First-principles data

Task: estimate the r2SCAN+U result for YMn7O12 (Im-3).
Answer: states at the Fermi level 0.15 per eV per atom